crystal  space group  system  theory  remark  result
In2GaP2As  I-4m2  -  hybrid DFT (HSE06)  -  computed E_gap 1.2 eV
rhombohedral Mg2S3Te2Zn3  R3m, #160  under uniaxial strain of +1% in the [1-100] direction  PET-OMat-S (machine-learned potential)  -  mean atomic volume 25 Å3/atom
orthorhombic AlBP2  Pmc2_1, #26  -  PET-OMAD-S (machine-learned potential)  -  mean atomic volume 16 Å3/atom
rhombohedral BaCdIr2  R-3m, #166  -  hybrid DFT (HSE06)  -  lowest q = 0 optical phonon frequency ν_opt (minus sign if imaginary) 37.33 cm⁻¹
Ba3Bi4O9  R32  -  GAM  -  mean atomic volume 21 Å3/atom
rhombohedral AgLiSe6Ta2  R3, #146  -  hybrid DFT (HSE06)  -  computed Eg^dir 1.402 eV
HfSH2  I4mm  -  RPA@r2SCAN  -  formation energy per atom -0.9 eV per atom
orthorhombic Al4AsP2Sb  Pmm2, #25  under 1.5 GPa  DFT (r2SCAN)  -  mean atomic volume 23 Å3/atom
rhombohedral MnTa2V3  R-3m, #166  -  hybrid DFT (HSE06)  -  computed E_gap 0.0 eV
orthorhombic SnSr2Te3  Immm, #71  -  DFT-PBEsol  without LO-TO splitting  maximum zone-center phonon frequency (no LO-TO splitting) 140 cm⁻¹
hexagonal Ga2Ru3Sr  P6/mmm, #191  -  SCAN+rVV10  doubtful  mean atomic volume 17 Å3/atom
tetragonal CuInSn  P4_2/mmc, #131  -  PET-MAD-S 1.6 (machine-learned potential)  without LO-TO splitting  maximum zone-center phonon frequency (no LO-TO splitting) 163 cm⁻¹